First-principles data

Ti2Sb2TeSe (Imm2, no. 44) by PET-MAD-S 1.6 (machine-learned potential) → E_mix (ref. TiSbTe and TiSbSe, both Immm) 18.19 meV/atom
ZrNiCuSi2 (I-4m2, no. 119), substitutional Nb on the Zr site, 1/5 substitution by rev-vdW-DF2 (remark: doubtful: it includes the strain energy of another functional's geometry) → substitution energy 1.41 eV
La2Pd2Ge (P4/mbm, no. 127) by DFT (PBEsol) → ΔEf -0.80 eV/atom
LaTaN2O (Fmm2), Si substituting for N (6-fold site), 1 in 16 by DFT (PBEsol) → substitution energy 5.96 eV
K2AuAgO4 (Amm2, no. 38), (010) surface plane, 4.3 Å thick layer by DFT (PBEsol) → ionization potential 3.69 eV
NbAuAl (P-6m2, no. 187), (11-20) surface plane, 10.9 Å thick layer by DFT (LDA) (remark: doubtful: the smearing may have much effect on the result) → workfunction 4.53 eV
Y9Al3N2 (P-3m1, no. 164), neutral vacancy on the Y sublattice (13-fold site), 28-atom cell, chemical potentials of the pure elements by vdW-DF3-opt1 (remark: doubtful: it includes the strain energy of another functional's geometry) → formation energy E_f 2.06 eV
AlIn2GaTeSeS2 (Pm, no. 6) by DFT (PBEsol) → ΔEf -0.45 eV/atom
Cr3Se4 (P-1, no. 2), substitutional Ti on the Cr site (site 1 of 2), 1/12 substitution by DFT (r2SCAN) → substitution energy -1.07 eV
Y2Sb (P4/nmm, no. 129), (100) surface plane, 4.4 Å thick layer by PET-MAD-S 1.6 (machine-learned potential) → surface energy γ 1.00 J/m²
CaLa2RuO6 (P21/c, no. 14), neutral Ca-on-Ru antisite defect, 40-atom cell, chemical potentials of the pure elements by DFT (PBEsol) → formation energy E_f -3.37 eV
RbMgBi (P4/nmm, no. 129), neutral vacancy on the Rb sublattice, 24-atom cell, chemical potentials of the pure elements by BLYP (remark: doubtful: it includes the strain energy of another functional's geometry) → formation energy E_f 1.11 eV
BaScCuSe3 (Cmcm, no. 63), substitutional I on the Se site (4-fold site), 1/18 substitution by rev-vdW-DF2 (remark: doubtful: it includes the strain energy of another functional's geometry) → substitution energy 1.26 eV
YMnNiGe2 (I-4m2, no. 119), (100) surface plane, 6.0 Å thick layer by PBEsol+DMFT → theoretical band gap Eg 0.00 eV
Cs2PoAt6 (Fm-3m, no. 225), (111) surface plane, 6.9 Å thick layer by optB88-vdW → ionization potential 5.67 eV
Mg2TaN3, (100)-oriented slab, ~10 Å slab cut parallel to {11-20} of the hexagonal parent structure, with Cd occupying the outermost Mg sites by hybrid DFT (HSE06) → theoretical band gap Eg 2.67 eV
Co2Pt6Cu5Ni3 (C2, no. 5) by DFT (r2SCAN) → volumetric mass density 14.38 g/cm^3, average nearest-neighbor distance ⟨dNN⟩ 2.575 Å, unit cell dimension a 5.219 Å, length of lattice vector b 15.12 Å, c-axis length 5.217 Å, angle between the a and c axes of the conventional cell 91.30 degrees
Co3Ni (Pm-3m, no. 221), (111) surface plane, 10.0 Å thick layer by DFT (LDA) (remark: doubtful) → spin polarisation near the Fermi level -65.80 %
Sr2FeTaO6 (P21/c, no. 14), (010) surface plane, 11.2 Å thick layer by hybrid DFT (HSE06) (remark: not the ground state) → net magnetization 0.50 μB per atom
Ti6In2N (P-3m1), neutral In vacancy, 27-atom cell, from the pure elements by DFT (PBEsol) → formation energy E_f 3.91 eV
MnNi2Zn (Fm-3m, no. 225), (110) surface plane, 4.0 Å thick layer by HISS → net magnetization 1.45 μB per atom
TaNbPdS6 (Cm, no. 8) by rVV10 → theoretical band gap Eg 0.00 eV
RbCuO2 (Cmcm, no. 63) by DFT (LDA) → theoretical band gap Eg 0.93 eV
Mg2Zn2Se3Te (Cm, no. 8), (010) surface plane, 6.3 Å thick layer by MS1 → ionization potential 5.87 eV
TbRh2Ge2 (I4/mmm, no. 139), (100) surface plane, 8.2 Å thick layer by PBEsol+SOC → net magnetization 1.14 μB per atom
LaCu2, (110)-oriented slab, about 13 Å thick, with gold in place of the outermost copper by DFT (PBEsol) → average nearest-neighbor distance ⟨dNN⟩ 2.615 Å, vertical distance between the top and bottom atoms 11.26 Å, distance from a substituted site to the nearest host atom in the film 2.514 Å
NiB4 (R-3m, no. 166), substitutional N on the B site (7-fold site), 1/52 substitution by DFT (r2SCAN) (remark: doubtful: a label or description may not fit the structure that was computed) → avg. dopant–NN distance (7 neighbors) 2.017 Å
Y2Pd5Si2 (P4/mmm, no. 123), neutral Ar interstitial, 36-atom host supercell by OFR2 → average DOS within approximately ±0.4 eV of the Fermi level 0.336 states/eV per atom
Sb2SSe2 (R3m, no. 160), two-dimensional crystal, 3 monolayers by r2SCAN+D3(BJ) → cleavage energy Ecl 0.36 J/m²
Y2CI2 (R-3m), Si substituting for C, 1 in 7 by r2SCAN+D3(BJ) → substitution energy -0.06 eV
Mg4MnSTe4 (I-4, no. 82), (100) surface plane, 4.9 Å thick layer by HISS → ionization potential 6.33 eV
ZrW4Mo5 (P4/mmm, no. 123) by EAM (force field) (remark: without LO-TO splitting) → highest-frequency Γ mode without LO–TO splitting 242 cm⁻¹